Simulation summary

Formula  Space group  System  Method  Remark  Result
hexagonal La2O3  P-3m1  N on O's site next to Si on La's site, charge 0, at a 4-fold site of O, C1 but nearly Cs symmetry, atom: the defect's Si, with 3 O, 1 N and 1 La as neighbours  DFT-r2SCAN  -  largest eigenvalue of the on-site force-constant matrix (all other atoms held fixed) 39.6 eV/Å²; self-force constant along the middle principal axis with the rest of the lattice frozen 36.0 eV/Å²; on-site force constant along the softest direction (all other atoms fixed) 29.3 eV/Å²
α-quartz GeO2  P3121, trigonal  (V_Ge + H_i) complex, charge -1, C1 symmetry, atom: the defect's H, with 1 O as neighbours  DFT-r2SCAN  -  largest eigenvalue of the on-site force-constant matrix (all other atoms held fixed) 27.4 eV/Å²; self-force constant along the middle principal axis with the rest of the lattice frozen 5.22 eV/Å²; on-site force constant along the softest direction (all other atoms fixed) 2.84 eV/Å²; harmonic zero-point energy difference (H minus D) 84 meV
m-ZrO2  -  (C_O + La_Zr) complex, charge +3, at a 3-fold site of O, C1 symmetry, atom: the defect's C, with 2 O and 2 Zr as neighbours  DFT-r2SCAN  the structure may be metastable in r2SCAN  largest eigenvalue of the on-site force-constant matrix (all other atoms held fixed) 49.5 eV/Å²; self-force constant along the middle principal axis with the rest of the lattice frozen 42.8 eV/Å²; on-site force constant along the softest direction (all other atoms fixed) 12.1 eV/Å²
hafnium zirconium oxide HfZrO4  Pc, monoclinic  (Si_Hf + O_i) complex, polar orthorhombic phase, Hf and Zr in alternate (001) planes, charge +2, at a 4-fold site of O, C1 symmetry, atom: the defect's O with the shorter distance to its nearest O, with 1 O, 1 Si and 1 Zr as neighbours  DFT-r2SCAN  -  largest eigenvalue of the on-site force-constant matrix (all other atoms held fixed) 26.7 eV/Å²; self-force constant along the middle principal axis with the rest of the lattice frozen 20.3 eV/Å²; on-site force constant along the softest direction (all other atoms fixed) 4.92 eV/Å²
zinc-blende InP  F-43m, cubic  (Mg_In + O_P) complex, charge 0, C3v symmetry, atom: the defect's O, with 1 Mg and 3 In as neighbours  DFT-r2SCAN  -  largest eigenvalue of the on-site force-constant matrix (all other atoms held fixed) 6.38 eV/Å²; self-force constant along the middle principal axis with the rest of the lattice frozen 4.22 eV/Å²; on-site force constant along the softest direction (all other atoms fixed) 4.10 eV/Å²
alpha-Al2O3  R-3c  interstitial O next to interstitial O, charge +2, C1 symmetry, atom: the defect's O with the longer distance to its nearest O, with 1 O and 2 Al as neighbours  DFT-r2SCAN  -  largest eigenvalue of the on-site force-constant matrix (all other atoms held fixed) 40.8 eV/Å²; self-force constant along the middle principal axis with the rest of the lattice frozen 28.8 eV/Å²; on-site force constant along the softest direction (all other atoms fixed) 8.26 eV/Å²
2H-MoS2  P63/mmc, hexagonal  (C_S + N_S) complex, 2H polytype, at the measured lattice, charge -1, C3v symmetry, atom: the defect's C, with 1 N and 3 Mo as neighbours  DFT-r2SCAN  -  largest eigenvalue of the on-site force-constant matrix (all other atoms held fixed) 22.3 eV/Å²; self-force constant along the middle principal axis with the rest of the lattice frozen 22.1 eV/Å²; on-site force constant along the softest direction (all other atoms fixed) 15.3 eV/Å²
hexagonal GaN  -  (B_Ga + V_Ga) complex, charge -1, C1 symmetry, atom: the defect's B, with 4 N as neighbours  DFT-r2SCAN  -  largest eigenvalue of the on-site force-constant matrix (all other atoms held fixed) 19.1 eV/Å²; self-force constant along the middle principal axis with the rest of the lattice frozen 16.0 eV/Å²; on-site force constant along the softest direction (all other atoms fixed) 13.9 eV/Å²
monoclinic HfO2  -  (La_Hf + H_i) complex, charge -2, C1 symmetry, atom: the defect's H, with 2 Hf, 4 O and 1 La as neighbours  DFT-r2SCAN  -  largest eigenvalue of the on-site force-constant matrix (all other atoms held fixed) 6.73 eV/Å²; self-force constant along the middle principal axis with the rest of the lattice frozen 5.56 eV/Å²; on-site force constant along the softest direction (all other atoms fixed) 3.15 eV/Å²; harmonic zero-point energy difference (H minus D) 63 meV
zinc-blende CdTe  F-43m, cubic  (P_Te + V_Cd) complex, charge -2, C3v symmetry, atom: the defect's P, with 3 Cd as neighbours  DFT-r2SCAN  -  largest eigenvalue of the on-site force-constant matrix (all other atoms held fixed) 9.23 eV/Å²; self-force constant along the middle principal axis with the rest of the lattice frozen 9.22 eV/Å²; on-site force constant along the softest direction (all other atoms fixed) 1.82 eV/Å²
zinc-blende BAs  -  (C_As + C_As) complex, charge 0, Cs symmetry, atom: the defect's C with the shorter distance to its nearest B, with 4 B as neighbours  DFT-r2SCAN  the structure may be metastable in r2SCAN; a nearby empty level may soften the modes too much; further local modes may be missing  largest eigenvalue of the on-site force-constant matrix (all other atoms held fixed) 26.1 eV/Å²; self-force constant along the middle principal axis with the rest of the lattice frozen 18.0 eV/Å²; on-site force constant along the softest direction (all other atoms fixed) 11.4 eV/Å²
wurtzite ZnO  -  point defect P_O, charge -1, C3v symmetry, atom: the defect's P, with 4 Zn as neighbours  DFT-r2SCAN  -  largest eigenvalue of the on-site force-constant matrix (all other atoms held fixed) 16.4 eV/Å²; self-force constant along the middle principal axis with the rest of the lattice frozen 16.2 eV/Å²; on-site force constant along the softest direction (all other atoms fixed) 15.5 eV/Å²
copper oxide Cu2O  Pn-3m, cubic  point defect H_i, charge 0, D2d symmetry, atom: the defect's H, with 4 Cu as neighbours  DFT-r2SCAN  -  largest eigenvalue of the on-site force-constant matrix (all other atoms held fixed) 4.52 eV/Å²; self-force constant along the middle principal axis with the rest of the lattice frozen 1.57 eV/Å²; on-site force constant along the softest direction (all other atoms fixed) 1.53 eV/Å²; harmonic zero-point energy difference (H minus D) 43 meV
wurtzite AlN  -  (B_Al + Ca_Al) complex, charge -1, Cs symmetry, atom: the defect's B, with 3 N as neighbours  DFT-r2SCAN  -  largest eigenvalue of the on-site force-constant matrix (all other atoms held fixed) 34.8 eV/Å²; self-force constant along the middle principal axis with the rest of the lattice frozen 22.8 eV/Å²; on-site force constant along the softest direction (all other atoms fixed) 12.6 eV/Å²
diamond-cubic Ge  Fd-3m, cubic  (B_Ge + Sb_Ge) complex, at the measured lattice, charge 0, C3v symmetry, atom: the defect's B, with 3 Ge and 1 Sb as neighbours  DFT-r2SCAN  -  largest eigenvalue of the on-site force-constant matrix (all other atoms held fixed) 11.4 eV/Å²; self-force constant along the middle principal axis with the rest of the lattice frozen 11.4 eV/Å²; on-site force constant along the softest direction (all other atoms fixed) 9.50 eV/Å²
cubic Y2O3  Ia-3  Al on Y's site next to Zr on Y's site, charge +1, C1 symmetry, atom: the defect's Al, with 4 O as neighbours  DFT-r2SCAN  the structure may be metastable in r2SCAN  largest eigenvalue of the on-site force-constant matrix (all other atoms held fixed) 23.2 eV/Å²; self-force constant along the middle principal axis with the rest of the lattice frozen 19.8 eV/Å²; on-site force constant along the softest direction (all other atoms fixed) 13.2 eV/Å²
4H-SiC  P63mc  Mg on Si's site next to interstitial O, 4H polytype, charge +1, Cs symmetry, atom: the defect's O, with 1 C, 1 Si and 1 Mg as neighbours  DFT-r2SCAN  -  largest eigenvalue of the on-site force-constant matrix (all other atoms held fixed) 48.0 eV/Å²; self-force constant along the middle principal axis with the rest of the lattice frozen 20.9 eV/Å²; on-site force constant along the softest direction (all other atoms fixed) 4.65 eV/Å²
2H-WSe2  P63/mmc  P on Se's site, 2H polytype, at the measured lattice, charge -1, C3v symmetry, atom: the defect's P, with 3 W as neighbours  DFT-r2SCAN  -  largest eigenvalue of the on-site force-constant matrix (all other atoms held fixed) 15.4 eV/Å²; self-force constant along the middle principal axis with the rest of the lattice frozen 12.3 eV/Å²; on-site force constant along the softest direction (all other atoms fixed) 12.0 eV/Å²
sphalerite ZnSe  -  (V_Se + H_i) complex, charge -1, C2v symmetry, atom: the defect's H, with 2 Zn as neighbours  DFT-r2SCAN  the cell may be too small  largest eigenvalue of the on-site force-constant matrix (all other atoms held fixed) 7.21 eV/Å²; self-force constant along the middle principal axis with the rest of the lattice frozen 1.66 eV/Å²; on-site force constant along the softest direction (all other atoms fixed) 1.24 eV/Å²; harmonic zero-point energy difference (H minus D) 48 meV
zinc-blende GaAs  F-43m  vacancy of As next to interstitial H, charge +2, C3v symmetry, atom: the defect's H, with 1 Ga as neighbours  DFT-r2SCAN  -  largest eigenvalue of the on-site force-constant matrix (all other atoms held fixed) 9.86 eV/Å²; self-force constant along the middle principal axis with the rest of the lattice frozen 0.99 eV/Å²; on-site force constant along the softest direction (all other atoms fixed) 0.99 eV/Å²; harmonic zero-point energy difference (H minus D) 48 meV